First-principles data

We ran r2SCAN+rVV10, for the best-conducting or the mean polarisation on CaY3BiSe3 (Pm-3m) and found that its energy of the lowest plasmon for the best-conducting or the mean polarisation is 1.69 eV.
We ran r2SCAN+rVV10, for the best-conducting or the mean polarisation on rhombohedral SnBi3Sr2Ba2O12 (R-3) and found that its energy of the lowest plasmon for the best-conducting or the mean polarisation is 0.83 eV.
We ran r2SCAN, for the best-conducting or the mean polarisation on monoclinic Sc8Sb2TeSeI8 (P2/m) (remark: above a zero of ε1 at 1.36 eV that is too damped to count) and found that its energy of the lowest plasmon for the best-conducting or the mean polarisation is 16.50 eV.
When tetragonal Ti10Co2CN4I3 (P-4m2) (wavelength: 555, thickness: 200) is calculated with r2SCAN, for the best-conducting or the mean polarisation (remark: above a zero of ε1 at 1.70 eV that is too damped to count), the energy of the lowest plasmon for the best-conducting or the mean polarisation is 14.69 eV.
We ran r2SCAN, for the best-conducting or the mean polarisation on cubic In2RhMg (Fm-3m) (remark: above a zero of ε1 at 1.97 eV that is too damped to count) and found that its energy of the lowest plasmon for the best-conducting or the mean polarisation is 11.92 eV.
We ran PBEsol, for the best-conducting or the mean polarisation on tetragonal AlBiLaSr2O4 (P4/nmm) (wavelength: 633, thickness: 10) and found that its energy of the lowest plasmon for the best-conducting or the mean polarisation is 1.86 eV.
When Ca4Sn3S5 (I4/mmm) is calculated with r2SCAN+rVV10, for the best-conducting or the mean polarisation (remark: above a zero of ε1 at 0.96 eV that is too damped to count), the energy of the lowest plasmon for the best-conducting or the mean polarisation is 15.44 eV.
We ran r2SCAN, for the best-conducting or the mean polarisation on tetragonal InMg4LiSi (P4/mmm) (remark: above a zero of ε1 at 0.68 eV that is too damped to count) and found that its energy of the lowest plasmon for the best-conducting or the mean polarisation is 12.27 eV.
We ran r2SCAN+rVV10, for the best-conducting or the mean polarisation on LiCuMo2N4 (R3m) (remark: above a zero of ε1 at 1.17 eV that is too damped to count) and found that its energy of the lowest plasmon for the best-conducting or the mean polarisation is 13.74 eV.
When monoclinic Cu5Li2S5 (C2) (wavelength: 633, thickness: 10) is calculated with PBEsol, for the best-conducting or the mean polarisation, the energy of the lowest plasmon for the best-conducting or the mean polarisation is 1.99 eV.
We ran r2SCAN, for the best-conducting or the mean polarisation on rhombohedral Rh8La3Ca (R3m) (remark: above a zero of ε1 at 0.57 eV that is too damped to count) and found that its energy of the lowest plasmon for the best-conducting or the mean polarisation is 10.20 eV.
We ran r2SCAN, for the best-conducting or the mean polarisation on cubic HfYN2 (Fd-3m) and found that its energy of the lowest plasmon for the best-conducting or the mean polarisation is 2.53 eV.
When trigonal Ti9Ge2N8 (P-3m1) is calculated with r2SCAN, for the best-conducting or the mean polarisation (remark: above a zero of ε1 at 3.42 eV that is too damped to count), the energy of the lowest plasmon for the best-conducting or the mean polarisation is 12.90 eV.
We ran r2SCAN+rVV10, for the best-conducting or the mean polarisation on triclinic TaHg4Bi2O4F4 (P-1) (wavelength: 633, thickness: 10) and found that its energy of the lowest plasmon for the best-conducting or the mean polarisation is 3.20 eV.
When monoclinic NbTeS4 (P21/c) is calculated with r2SCAN, for the best-conducting or the mean polarisation (remark: above a zero of ε1 at 2.31 eV that is too damped to count), the energy of the lowest plasmon for the best-conducting or the mean polarisation is 20.26 eV.
We ran r2SCAN, for the best-conducting or the mean polarisation on cubic Ga12Mg17 (I-43m) and found that its energy of the lowest plasmon for the best-conducting or the mean polarisation is 12.87 eV.
When Ti3Ta2N4 (P-3m1) is calculated with r2SCAN, for the best-conducting or the mean polarisation (remark: above a zero of ε1 at 2.97 eV that is too damped to count), the energy of the lowest plasmon for the best-conducting or the mean polarisation is 16.60 eV.
We ran PBEsol, for the best-conducting or the mean polarisation on MgZr2N3 (C2/c) (wavelength: 555, thickness: 200) and found that its energy of the lowest plasmon for the best-conducting or the mean polarisation is 1.88 eV.
We ran r2SCAN+rVV10, for the best-conducting or the mean polarisation on tetragonal La4Se4I (I4/m) and found that its energy of the lowest plasmon for the best-conducting or the mean polarisation is 1.71 eV.
When Pu2C3-type thorium sesquicarbide is calculated with r2SCAN, for the best-conducting or the mean polarisation (remark: above a zero of ε1 at 0.24 eV that is too damped to count), the energy of the lowest plasmon for the best-conducting or the mean polarisation is 15.22 eV.
When rhombohedral Nd3Na2Te2Se3 (R3m) (wavelength: 633, thickness: 10) is calculated with r2SCAN, for the best-conducting or the mean polarisation (remark: above a zero of ε1 at 1.06 eV that is too damped to count), the energy of the lowest plasmon for the best-conducting or the mean polarisation is 14.06 eV.
We ran r2SCAN, for the best-conducting or the mean polarisation on monoclinic Mg2LiSbP (Cm) and found that its energy of the lowest plasmon for the best-conducting or the mean polarisation is 2.22 eV.
When cubic Y6LuSbSe7 (F-43m) is calculated with r2SCAN, for the best-conducting or the mean polarisation (remark: above a zero of ε1 at 1.79 eV that is too damped to count), the energy of the lowest plasmon for the best-conducting or the mean polarisation is 16.70 eV.
We ran r2SCAN, for the best-conducting or the mean polarisation on tetragonal Ga4CuNi (P4/mmm) (remark: above a zero of ε1 at 2.18 eV that is too damped to count) and found that its energy of the lowest plasmon for the best-conducting or the mean polarisation is 14.77 eV.
We ran r2SCAN+rVV10, for the best-conducting or the mean polarisation on Sr2LaGe3O9 (P-3m1) and found that its energy of the lowest plasmon for the best-conducting or the mean polarisation is 1.85 eV.
When trigonal Al3La4I6 (P-31m) (wavelength: 555, thickness: 200) is calculated with r2SCAN, for the best-conducting or the mean polarisation (remark: above a zero of ε1 at 0.62 eV that is too damped to count), the energy of the lowest plasmon for the best-conducting or the mean polarisation is 14.11 eV.
When LiCa3La3Mg6Au8Te6 (P4/nmm) (wavelength: 633, thickness: 10) is calculated with r2SCAN, for the best-conducting or the mean polarisation (remark: above a zero of ε1 at 2.81 eV that is too damped to count), the energy of the lowest plasmon for the best-conducting or the mean polarisation is 9.97 eV.
We ran r2SCAN+rVV10, for the best-conducting or the mean polarisation on orthorhombic AuAg2K2 (Immm) (remark: above a zero of ε1 at 0.98 eV that is too damped to count) and found that its energy of the lowest plasmon for the best-conducting or the mean polarisation is 6.40 eV.
When tetragonal W2Nb3Ba3O15 (P4/m) is calculated with r2SCAN, for the best-conducting or the mean polarisation, the energy of the lowest plasmon for the best-conducting or the mean polarisation is 1.86 eV.
When trigonal W3Nb2Ti2Si4N13 (P3m1) (wavelength: 555, thickness: 200) is calculated with PBEsol, for the best-conducting or the mean polarisation, the energy of the lowest plasmon for the best-conducting or the mean polarisation is 1.92 eV.
When trigonal Al2SmC2 (P-3m1) is calculated with r2SCAN, for the best-conducting or the mean polarisation (remark: above a zero of ε1 at 1.91 eV that is too damped to count), the energy of the lowest plasmon for the best-conducting or the mean polarisation is 17.64 eV.
We ran r2SCAN, for the best-conducting or the mean polarisation on rhombohedral Au3PdNa2 (R-3m) and found that its energy of the lowest plasmon for the best-conducting or the mean polarisation is 6.86 eV.